Calculated properties

## trigonal GaAl₂N₂As [#156], Hg-for-Al substitution (Hg_{Al}) (site 3 of 4), on 1 of 16 sublattice sites
r2SCAN results
remark: doubtful
ΔE_sub: 3.46 eV